DFT results

compound	system	theory	shortest H-Cu distance [Å]	Bader charge of the H solute [e]	expansion normal to the boundary, relative to the clean one [Å]
H at the Σ17 (410)[001] symmetric tilt grain boundary in fcc Cu	interstitial segregant, 1.26 atoms/nm² of boundary	r2SCAN meta-GGA	1.77	-0.29	0.03